{"compound": "palladium nickel telluride (Pd9Ni2Te)", "space_group": "P4/mmm", "system": "neutral vacancy on the palladium sublattice (V(Pd)) (site 4 of 4), 24 atoms per supercell", "method": "DFT (PBEsol)", "density of states within about 0.4 eV of the Fermi level [states/eV per atom]": 1.341, "spin polarisation near the Fermi level [%]": -31.39, "largest spin moment on one atom [μB]": 0.755}
{"compound": "intermetallic CsHg", "space_group": "P-1", "system": "aluminum at the mercury position (Al(Hg)) (7-fold site), substitution level 1/16", "method": "DFT (PBEsol)", "density of states within about 0.4 eV of the Fermi level [states/eV per atom]": 0.701}